Calculated properties

CoLaN3 in C2/m by DFT (r2SCAN) => N 2p electron count per atom (filled states) 3.4, occupied N 2p band centre relative to the VBM -5.59 eV
åkermanite-type CuO7Si2Sr2 by DFT (r2SCAN) => Cu 3d electron count per atom (filled states) 9.2, occupied Cu 3d band centre relative to the VBM -1.67 eV, Si 3p electron count per atom (filled states) 0.9, occupied Si 3p band centre relative to the VBM -4.74 eV, O 2p electron count per atom (filled states) 5.2, occupied O 2p band centre relative to the VBM -3.26 eV
Ce2Fe17C3 in R-3m by DFT (r2SCAN) => Ce 5d electron count per atom (filled states) 2.7, centroid of the occupied Ce 5d PDOS (EF = 0) -2.83 eV, Ce 4f electron count per atom (filled states) 1.0, centroid of the occupied Ce 4f PDOS (EF = 0) -0.75 eV, Fe 3d electron count per atom (filled states) 6.7, centroid of the occupied Fe 3d PDOS (EF = 0) -2.63 eV
Ge4PtSr2Zn3 in P-4m2 by DFT (r2SCAN) => Pt 5d electron count per atom (filled states) 9.1, centroid of the occupied Pt 5d PDOS (EF = 0) -3.36 eV, Zn 3d electron count per atom (filled states) 9.9, centroid of the occupied Zn 3d PDOS (EF = 0) -7.69 eV, Ge 4s electron count per atom (filled states) 1.7, centroid of the occupied Ge 4s PDOS (EF = 0) -8.58 eV
Cs2AgCrBr6 in Fm-3m by r2SCAN+U+rVV10 => Br 4p electron count per atom (filled states) 5.6, occupied Br 4p band centre relative to the VBM -1.64 eV
GeLaPt2Si in P4/nmm by DFT (r2SCAN) => La 5d electron count per atom (filled states) 2.2, centroid of the occupied La 5d PDOS (EF = 0) -2.97 eV, La 4f electron count per atom (filled states) 0.2, centroid of the occupied La 4f PDOS (EF = 0) -2.36 eV, Pt 5d electron count per atom (filled states) 8.9, centroid of the occupied Pt 5d PDOS (EF = 0) -4.06 eV
B10CrLa2 in Pbam by DFT (r2SCAN) => La 5d electron count per atom (filled states) 1.7, centroid of the occupied La 5d PDOS (EF = 0) -4.19 eV, La 4f electron count per atom (filled states) 0.2, centroid of the occupied La 4f PDOS (EF = 0) -2.48 eV, Cr 3d electron count per atom (filled states) 4.8, centroid of the occupied Cr 3d PDOS (EF = 0) -2.51 eV
AgBr2Cs in P4/nmm by r2SCAN+rVV10 => Cs 5p electron count per atom (filled states) 6.0, occupied Cs 5p band centre relative to the VBM -7.70 eV, Ag 4d electron count per atom (filled states) 9.9, occupied Ag 4d band centre relative to the VBM -2.57 eV, Br 4p electron count per atom (filled states) 5.6, occupied Br 4p band centre relative to the VBM -2.26 eV
MgSnSr in P6_3mc by DFT (r2SCAN) => Sn 5s electron count per atom (filled states) 1.7, centroid of the occupied Sn 5s PDOS (EF = 0) -7.44 eV, Sn 5p electron count per atom (filled states) 4.4, centroid of the occupied Sn 5p PDOS (EF = 0) -1.93 eV
Al2CrIr2MnTi2 in P-4m2 by DFT (r2SCAN) => Ti 3d electron count per atom (filled states) 2.9, occupied Ti 3d band centre relative to the VBM -2.74 eV, Cr 3d electron count per atom (filled states) 5.0, occupied Cr 3d band centre relative to the VBM -2.76 eV, Mn 3d electron count per atom (filled states) 6.1, occupied Mn 3d band centre relative to the VBM -1.27 eV
B7Na3O12 in P-1 by DFT (r2SCAN) => B 2p electron count per atom (filled states) 1.1, occupied B 2p band centre relative to the VBM -5.23 eV, O 2p electron count per atom (filled states) 4.9, occupied O 2p band centre relative to the VBM -3.17 eV
Ti3TlN in Pm-3m by DFT (r2SCAN) => N 2p electron count per atom (filled states) 4.2, centroid of the occupied N 2p PDOS (EF = 0) -5.48 eV
B4LuTa in Immm by DFT (r2SCAN) => B 2p electron count per atom (filled states) 2.5, centroid of the occupied B 2p PDOS (EF = 0) -5.20 eV
Y2GaSe in Cmcm by DFT (r2SCAN) => Se 4p electron count per atom (filled states) 4.6, centroid of the occupied Se 4p PDOS (EF = 0) -4.82 eV
Bi2Hg in C2/c by r2SCAN+rVV10 => Hg 5d electron count per atom (filled states) 10, centroid of the occupied Hg 5d PDOS (EF = 0) -7.24 eV, Bi 6s electron count per atom (filled states) 1.9, centroid of the occupied Bi 6s PDOS (EF = 0) -10.96 eV, Bi 6p electron count per atom (filled states) 3.2, centroid of the occupied Bi 6p PDOS (EF = 0) -2.78 eV
AuSn2Sr in Cmcm by DFT (r2SCAN) => Au 5d electron count per atom (filled states) 9.7, centroid of the occupied Au 5d PDOS (EF = 0) -5.23 eV, Sn 5s electron count per atom (filled states) 1.6, centroid of the occupied Sn 5s PDOS (EF = 0) -7.57 eV, Sn 5p electron count per atom (filled states) 3.1, centroid of the occupied Sn 5p PDOS (EF = 0) -2.95 eV
Ag7Yb2 in Cmcm by DFT (r2SCAN) => Yb 5d electron count per atom (filled states) 1.9, centroid of the occupied Yb 5d PDOS (EF = 0) -2.96 eV, Yb 4f electron count per atom (filled states) 13.8, centroid of the occupied Yb 4f PDOS (EF = 0) -0.26 eV, Ag 4d electron count per atom (filled states) 9.8, centroid of the occupied Ag 4d PDOS (EF = 0) -5.03 eV
FeRh5Zn2 in I4/mmm by DFT (r2SCAN) => Fe 3d electron count per atom (filled states) 6.4, centroid of the occupied Fe 3d PDOS (EF = 0) -3.57 eV, Rh 4d electron count per atom (filled states) 8.4, centroid of the occupied Rh 4d PDOS (EF = 0) -2.55 eV, Zn 3d electron count per atom (filled states) 10, centroid of the occupied Zn 3d PDOS (EF = 0) -7.06 eV
Ir2NbGa in P4/mmm by DFT (r2SCAN) => Ir 5d electron count per atom (filled states) 8.0, centroid of the occupied Ir 5d PDOS (EF = 0) -3.15 eV, Nb 4d electron count per atom (filled states) 4.1, centroid of the occupied Nb 4d PDOS (EF = 0) -2.74 eV, Ga 4s electron count per atom (filled states) 1.0, centroid of the occupied Ga 4s PDOS (EF = 0) -8.07 eV
CaNb2O6 (calcium metaniobate) in P-31m by DFT (r2SCAN) => Nb 4d electron count per atom (filled states) 2.5, occupied Nb 4d band centre relative to the VBM -3.35 eV, O 2p electron count per atom (filled states) 4.9, occupied O 2p band centre relative to the VBM -1.80 eV
AlNiSc4 in F-43m by DFT (r2SCAN) => Sc 3d electron count per atom (filled states) 1.8, centroid of the occupied Sc 3d PDOS (EF = 0) -1.33 eV, Ni 3d electron count per atom (filled states) 8.9, centroid of the occupied Ni 3d PDOS (EF = 0) -2.30 eV, Al 3p electron count per atom (filled states) 2.7, centroid of the occupied Al 3p PDOS (EF = 0) -2.41 eV
Ce2Fe12P7 in P-6 by DFT (r2SCAN) => Ce 5d electron count per atom (filled states) 2.8, centroid of the occupied Ce 5d PDOS (EF = 0) -3.25 eV, Ce 4f electron count per atom (filled states) 1.1, centroid of the occupied Ce 4f PDOS (EF = 0) -0.88 eV, Fe 3d electron count per atom (filled states) 6.9, centroid of the occupied Fe 3d PDOS (EF = 0) -2.21 eV
NiPtZn6 in Fmmm by DFT (r2SCAN) => Ni 3d electron count per atom (filled states) 9.1, centroid of the occupied Ni 3d PDOS (EF = 0) -1.66 eV, Pt 5d electron count per atom (filled states) 9.4, centroid of the occupied Pt 5d PDOS (EF = 0) -3.78 eV, Zn 3d electron count per atom (filled states) 10, centroid of the occupied Zn 3d PDOS (EF = 0) -7.83 eV
BaGaGeSr in Amm2 by DFT (r2SCAN) => Ba 5p electron count per atom (filled states) 6.0, centroid of the occupied Ba 5p PDOS (EF = 0) -13.77 eV, Ga 4s electron count per atom (filled states) 1.5, centroid of the occupied Ga 4s PDOS (EF = 0) -5.69 eV, Ga 4p electron count per atom (filled states) 2.8, centroid of the occupied Ga 4p PDOS (EF = 0) -1.52 eV
AsRb in P2_12_12_1 by r2SCAN+rVV10 => Rb 4p electron count per atom (filled states) 6.0, occupied Rb 4p band centre relative to the VBM -12.15 eV, As 4s electron count per atom (filled states) 1.7, occupied As 4s band centre relative to the VBM -10.14 eV, As 4p electron count per atom (filled states) 3.9, occupied As 4p band centre relative to the VBM -2.11 eV
Zr3Ta in Pmmn by DFT (r2SCAN) => Zr 4d electron count per atom (filled states) 3.1, centroid of the occupied Zr 4d PDOS (EF = 0) -1.48 eV, Ta 5d electron count per atom (filled states) 4.0, centroid of the occupied Ta 5d PDOS (EF = 0) -1.34 eV
Ca12Rh5 in I4/m by DFT (r2SCAN) => Rh 4d electron count per atom (filled states) 9.1, centroid of the occupied Rh 4d PDOS (EF = 0) -1.62 eV
La4MnOS6 in P63mc by DFT (r2SCAN) => La 5d electron count per atom (filled states) 1.6, occupied La 5d band centre relative to the VBM -3.16 eV, La 4f electron count per atom (filled states) 0.2, occupied La 4f band centre relative to the VBM -1.92 eV, Mn 3d electron count per atom (filled states) 5.3, occupied Mn 3d band centre relative to the VBM -2.72 eV
AlCe3S7Zn in P6_3 by DFT (r2SCAN) => Ce 5d electron count per atom (filled states) 1.7, Ce 4f electron count per atom (filled states) 1.2, occupied Ce 4f band centre relative to the VBM -0.26 eV, Zn 3d electron count per atom (filled states) 9.9, occupied Zn 3d band centre relative to the VBM -7.90 eV, Al 3p electron count per atom (filled states) 1.6
AgSe in Cmcm by r2SCAN+rVV10 => Ag 4d electron count per atom (filled states) 9.8, centroid of the occupied Ag 4d PDOS (EF = 0) -3.83 eV, Se 4p electron count per atom (filled states) 4.6, centroid of the occupied Se 4p PDOS (EF = 0) -3.20 eV
Sr2VO3(PO4) in Cm by DFT (r2SCAN) => V 3d electron count per atom (filled states) 2.9, occupied V 3d band centre relative to the VBM -3.17 eV, P 3p electron count per atom (filled states) 1.0, occupied P 3p band centre relative to the VBM -4.53 eV, O 2p electron count per atom (filled states) 5.0, occupied O 2p band centre relative to the VBM -2.18 eV
AgMn3(CO3)4 in R32 by r2SCAN+U => Ag 4d electron count per atom (filled states) 9.9, centroid of the occupied Ag 4d PDOS (EF = 0) -1.46 eV, Mn 3d electron count per atom (filled states) 5.1, centroid of the occupied Mn 3d PDOS (EF = 0) -2.89 eV, C 2p electron count per atom (filled states) 1.4, centroid of the occupied C 2p PDOS (EF = 0) -7.41 eV